## dissociation of adsorbed cyclo[C(CH2CO)CHCHCHCH] into cyclo[C(CH2C)CHCHCHCH]* and O* on Ir(100)
r2SCAN+rVV10//rev-vdW-DF2 results
remark: the same calculation in rev-vdW-DF2 missed its lab check
forward barrier Ea,fwd, referenced to the adsorbed reactant: 0.88 eV

## elementary dissociation Al(N(CH3)2)3* → Al(N(CH3)2)2* + N(CH3)2* on NiAl(100) terminated by Al
r2SCAN+rVV10//rev-vdW-DF2 results
remark: the same calculation in rev-vdW-DF2 missed its lab check
forward barrier Ea,fwd, referenced to the adsorbed reactant: 0.74 eV
transition-state energy relative to the gas-phase reactant: -2.89 eV

## dissociation of HCHO* into CH2* and O* on the Si-terminated HfSi(210) surface (lattice parameters b < c < a)
optB88-vdW//rev-vdW-DF2 results
remark: the same calculation in rev-vdW-DF2 missed its lab check
forward barrier Ea,fwd, referenced to the adsorbed reactant: 0.70 eV
transition-state energy relative to the gas-phase reactant: -1.19 eV

## the reaction Ti(N(CH3)2)2Cl2* → Ti(N(CH3)2)Cl2* + N(CH3)2* on Si-terminated C54-TiSi2(111) precovered with 3.7 N(CH3)2 per nm², 1.36 nm² cell
rev-vdW-DF2 results
remark: this method missed its lab check on clean surfaces' barriers; the barrier may be too high, as the path starts above the reactants' lowest state; the layer rearranges into a higher form than its reference, and a lower one may exist
forward barrier Ea,fwd, referenced to the adsorbed reactant: 2.48 eV
transition-state energy relative to the gas-phase reactant: 2.00 eV

## the reaction HCHO* → CH2* + O* on Ru(0001) precovered with 1.3 PhEt per nm², 1.59 nm² cell, PhEt: ethylbenzene
rev-vdW-DF2 results
remark: this method missed its lab check on clean surfaces' barriers
forward barrier Ea,fwd, referenced to the adsorbed reactant: 0.98 eV
ETS − E(separately adsorbed products): 2.04 eV

## elementary step Mo(acac)3* → Mo(CH3C(O)CC(CH3)O)(acac)2* + H* on Mo(110) with 4.6 CH3 nm⁻² preadsorbed, 1.75 nm² cell, acac: acetylacetonate
optB88-vdW//rev-vdW-DF2 results
remark: the same calculation in rev-vdW-DF2 missed its lab check on clean surfaces' barriers
forward barrier Ea,fwd, referenced to the adsorbed reactant: 0.63 eV
transition-state energy relative to that on the clean surface, both referenced to the gas phase: 3.02 eV

## reaction Al(CH3CH(CH2)CH3)(Me-amd)* → Al(CH3CH(CH2)CH3)* + Me-amd* on Al/Cu-terminated θ-CuAl2(101), Me-amd: N,N'-dimethylacetamidinate
rev-vdW-DF2 results
remark: this method missed its lab check; DFT didn't follow the whole path
forward barrier Ea,fwd, referenced to the adsorbed reactant: 0.73 eV

## the reaction SiH2Cl2* → SiH2Cl* + Cl* on Ni/Si-terminated NiSi(111) precovered with 1.9 (Cp) per nm², 1.54 nm² cell
optB88-vdW//rev-vdW-DF2 results
remark: the same calculation in rev-vdW-DF2 missed its lab check on clean surfaces' barriers; an adsorbed state may be short-lived; getting through the layer probably has a higher barrier; only an estimate, as no saddle converged
forward barrier Ea,fwd, referenced to the adsorbed reactant: 0.17 eV